Simulation summary

* Pt7Cu (Fm-3m, #225): r2SCAN + spin-orbit coupling + Boltzmann transport (remark: the same calculation in r2SCAN missed its lab check) electron mean free path at 295 K, as ρλ over the phonon-limited resistivity 4.37 nm, current-weighted electron mean free path at 295 K 5.41 nm
* supported Rh_4 cluster on bare AlN(10-10), best structure from the search, no reaction with the substrate: GGA-PBEsol (remark: the same calculation in r2SCAN+rVV10 missed its lab check; a larger cell may hold a lower, longer shape) binding energy per atom against isolated adatoms (positive if bound) 0.79 eV, energy to detach one atom as an isolated adatom 0.92 eV, energy per atom relative to the bulk metal 1.80 eV, binding energy per atom against free atoms (positive if bound) 4.87 eV, energy to split into adsorbed clusters of 2 and 2 atoms 0.95 eV
* clean Cu(111) surface, reaction HfCp(NMe2)3 → C11H22HfN3* + H* (by C-H scission; HfCp(NMe2)3 = (cyclopentadienyl)tris(dimethylamido)hafnium) at a full inhibitor layer of 1,3-dimethylimidazol-2-ylidene (bound by IMe → C5H7N2* + ½ H2; 3.4 per nm²), 1.48 nm² slab cell, gas phase at 10 Pa: transition-state theory on r2SCAN+rVV10 (remark: not checked against measurements; a product has no bond to the surface, and might desorb; the inhibitors move aside, over an unknown barrier; with estimated vibrations) log10 of the reverse rate constant in s⁻¹ (250 °C) 7.3
* an O vacancy near the interface of amorphous Al2O3 on amorphous InGaZnO4, 6.4 Å into the amorphous InGaZnO4 from interface 1, at a site bonded to 2 In + 2 Zn: HSE06 (remark: one site in one model) net spin moment (charge state 0) 0.00 μB, shortest distance across the vacancy, Zn-In (charge state 0) 2.97 Å
* clean (0001)-oriented α-Al2O3 surface, surface Al atom (bonded to 6 O; 0.7 Å below the adsorbate-free surface's top heavy atom) beside reacted Cl2 (split into Cl (on O) and Cl (on Al)), adsorbed at an areal density of 0.73/nm²: r2SCAN ΔSCF on r2SCAN+rVV10 geometries (remark: its lab check passed, but had no case like this; its calibration, in a metal, may not carry over; other products may be lower) core-level Al 2p3/2 binding energy (from the vacuum level of the adsorbate-free surface, calibrated to one measured line) 78.75 eV
* a-InGaZnO4 (cooling rate 270 K/ps), In atom (neighbours O at 2.06, 2.07, 2.14, 2.14 and 2.20 Å; nearest metal Zn at 2.94 Å; 4.93 Å from the defect) at an O vacancy (charge +1; the missing O was bonded to 1 In and 3 Zn; nearest metals In at 1.8 Å, Zn at 2.2 Å, Zn at 2.4 Å, Zn at 2.5 Å and Ga at 3.5 Å): HSE06 on r2SCAN geometries (remark: not checked against measurements; a learned potential made the glass; it may ionize in a larger cell; this method's Ga and In couplings were 30 to 70% too small in two measured radicals; the isotropic part lacks core polarization; this form is never the stable one in HSE06) isotropic ¹¹⁵In hyperfine coupling 85.0 MHz, principal ¹¹⁵In hyperfine value (smallest in size) 83.0 MHz, principal ¹¹⁵In hyperfine value (middle in size) 84.0 MHz, principal ¹¹⁵In hyperfine value (largest in size) 89.0 MHz
* Ag-doped Σ3(110) twist grain boundary in bcc molybdenum, 0.84 nm² per solute atom: RPBE (remark: only its sign in r2SCAN was checked against measurements) Rice-Wang change in the work of separation per solute atom (negative if embrittling) (solute left where the cleavage finds it) -1.39 eV
* the aqueous cleavage of the Si-Si bond of SiH2(OH)-Si(SiH3)2GeH3 (a cluster model of SiGe) by F⁻, 3 further explicit waters, etchant at 1 mol/L, associative path: LC-ωPBE-D3(BJ)/SMD//B3LYP-D4 (remark: this method missed its lab check; the change with temperature is unreliable) log10 of the Eyring rate per bond in s⁻¹ (80 °C, 1 mol/L of etchant) 4.0
* diamond cubic Si (Fd-3m), interstitial H next to interstitial H, in its lowest form at each charge: HSE06 relaxation volume (charge 0) 4.8 Å³, slope of the formation energy with tensile biaxial strain in the (001) plane (charge 0, minimum over orientations) -41 meV/%, slope of the formation energy with tensile biaxial strain in the (001) plane (charge 0, maximum over orientations) -35 meV/%, slope of the formation energy with tensile strain under uniaxial stress along [110] (charge 0, minimum over orientations) -19 meV/%, slope of the formation energy with tensile strain under uniaxial stress along [110] (charge 0, maximum over orientations) -16 meV/%
* cyclo[C(C(C)(CH3))CCHC(CH3)(O)CHCH](ads) → cyclo[C(C(C)(CH2))CCHC(CH3)(O)CHCH](ads) + H(ads) on Ru(10-11): rev-vdW-DF2 (remark: this method missed its lab check) activation barrier from the adsorbed reactant 0.56 eV
* O segregant at the N-terminated Ir(111)/TiN(111) coincidence interface, interfacial solute density of one atom per 1.02 nm², 16:13 surface cells in coincidence at 13.9°, TiN side strained by 0.8% and 0.8%: GGA-PBEsol (remark: not checked against measurements; an idealized interface, with no sites tried inside the TiN) segregation energy from a substitutional site in bulk Ir (negative if bound) (most stable site) -2.46 eV
* amorphous In-Ga-Zn oxide (In:Ga:Zn = 2:1:3), O atom (bonded to 2 In, 1 Ga and 1 Zn at 1.85 to 2.43 Å), defect-free, quenched sample 2: HSE06 on r2SCAN geometries (remark: such values missed their lab check; a learned potential made the glass) quadrupole coupling C_Q of ¹⁷O 2.58 MHz